r²SCAN+rVV10 with HSE06 band edges gives P63/mmc BN(0001) on Cmce KO(110) a valence-band edge of BN above that of KO of -1.02 eV and a conduction-band edge of BN above that of KO of 0.264 eV. r²SCAN+rVV10 with HSE06 band edges gives ZnTe(110) grown on NiO(100), fit 2 a valence-band edge of ZnTe above that of NiO of 0.416 eV and a conduction-band edge of ZnTe above that of NiO of -2.18 eV. r²SCAN+rVV10 with HSE06 band edges gives YBO3(100) grown on AgInS2(101) a valence-band edge of YBO3 above that of AgInS2 of -2.43 eV and a conduction-band edge of YBO3 above that of AgInS2 of 3.24 eV. r²SCAN+rVV10 with HSE06 band edges predicts that PbSe(100) grown on Ga4GeO8(001), fit 3 has a valence-band edge of PbSe above that of Ga4GeO8 of 3.69 eV and a conduction-band edge of PbSe above that of Ga4GeO8 of -0.252 eV. r²SCAN+rVV10 with HSE06 band edges gives GaAs(110) grown on CeO2(110) a valence-band edge of GaAs above that of CeO2 of 2.59 eV and a conduction-band edge of GaAs above that of CeO2 of 0.414 eV. r²SCAN+rVV10 with HSE06 band edges predicts that LaYO3(100) grown on AlInP2(001) [zincblende (100)] has a valence-band edge of LaYO3 above that of AlInP2 of -2.39 eV and a conduction-band edge of LaYO3 above that of AlInP2 of 1.78 eV. r²SCAN+rVV10 with HSE06 band edges gives BeSe(110) grown on tetragonal PbTiO3(100) a valence-band edge of BeSe above that of PbTiO3 of 1.13 eV and a conduction-band edge of BeSe above that of PbTiO3 of 1.61 eV. r²SCAN+rVV10 with HSE06 band edges predicts that BaBr2(100) grown on In2O3(110), fit 2 has a valence-band edge of BaBr2 above that of In2O3 of 0.532 eV and a conduction-band edge of BaBr2 above that of In2O3 of 3.12 eV. r²SCAN+rVV10 with HSE06 band edges gives KGa3(110) grown on GeS(100) a valence-band edge of KGa3 above that of GeS of 0.756 eV and a conduction-band edge of KGa3 above that of GeS of -0.413 eV. r²SCAN+rVV10 with HSE06 band edges predicts that ZnSe(110) grown on K2Se(110) has a valence-band edge of ZnSe above that of K2Se of 0.768 eV and a conduction-band edge of ZnSe above that of K2Se of 0.149 eV. r²SCAN+rVV10 with HSE06 band edges gives CuAlS2(110) grown on rhombohedral LaAlO3(11-20) a valence-band edge of CuAlS2 above that of LaAlO3 of 2.50 eV and a conduction-band edge of CuAlS2 above that of LaAlO3 of 0.390 eV. r²SCAN+rVV10 with HSE06 band edges predicts that F-43m InP(110) on Fm-3m HfO2(110) has a valence-band edge of InP above that of HfO2 of 2.60 eV and a conduction-band edge of InP above that of HfO2 of -1.45 eV. r²SCAN+rVV10 with HSE06 band edges predicts that ZnSb(010) grown on InP(110) has a valence-band edge of ZnSb above that of InP of 0.780 eV. r²SCAN+rVV10 with HSE06 band edges predicts that Ba2ZrS4(001) grown on Cu3TaSe4(100) has a valence-band edge of Ba2ZrS4 above that of Cu3TaSe4 of -0.241 eV and a conduction-band edge of Ba2ZrS4 above that of Cu3TaSe4 of -1.27 eV. r²SCAN+rVV10 with HSE06 band edges gives InSe(0001) [P63/mmc] grown on SrSiO3(11-1) a valence-band edge of InSe above that of SrSiO3 of 2.58 eV and a conduction-band edge of InSe above that of SrSiO3 of -2.76 eV. r²SCAN+rVV10 with HSE06 band edges predicts that RuTe2(111) grown on rhombohedral Al2O3(0001) has a valence-band edge of RuTe2 above that of Al2O3 of 0.672 eV and a conduction-band edge of RuTe2 above that of Al2O3 of -6.82 eV. r²SCAN+rVV10 with HSE06 band edges gives Bi2Al4O9(010) grown on Si(110) a valence-band edge of Bi2Al4O9 above that of Si of -2.86 eV and a conduction-band edge of Bi2Al4O9 above that of Si of -0.117 eV. r²SCAN+rVV10 with HSE06 band edges predicts that P-4m2 Ga2AsP(100) [zincblende (110)] on Fd-3m Ge(100), fit 3 has a valence-band edge of Ga2AsP above that of Ge of -0.839 eV and a conduction-band edge of Ga2AsP above that of Ge of 0.250 eV. r²SCAN+rVV10 with HSE06 band edges gives Na3OCl(110) grown on CuGaTe2(110) a valence-band edge of Na3OCl above that of CuGaTe2 of -1.42 eV and a conduction-band edge of Na3OCl above that of CuGaTe2 of 1.04 eV. r²SCAN+rVV10 with HSE06 band edges predicts that GeSb2Te4(0001) grown on Si(100), fit 4 has a valence-band edge of GeSb2Te4 above that of Si of 1.19 eV and a conduction-band edge of GeSb2Te4 above that of Si of 0.304 eV. r²SCAN+rVV10 with HSE06 band edges gives AlN(10-10) grown on Sm2O2S(01-11) (remark: 4f levels left out) a valence-band edge of AlN above that of Sm2O2S of -0.142 eV and a conduction-band edge of AlN above that of Sm2O2S of 1.57 eV. r²SCAN+rVV10 with HSE06 band edges predicts that SrTiO3(100) grown on Ge(100) has a valence-band edge of SrTiO3 above that of Ge of -3.10 eV and a conduction-band edge of SrTiO3 above that of Ge of -0.438 eV. r²SCAN+rVV10 with HSE06 band edges predicts that FeP2(101) grown on Cu2ZnSnS4(100) has a valence-band edge of FeP2 above that of Cu2ZnSnS4 of 0.221 eV and a conduction-band edge of FeP2 above that of Cu2ZnSnS4 of 0.506 eV. r²SCAN+rVV10 with HSE06 band edges predicts that Ta2O5(100) grown on MgF2(110) has a valence-band edge of Ta2O5 above that of MgF2 of 2.28 eV and a conduction-band edge of Ta2O5 above that of MgF2 of -2.67 eV.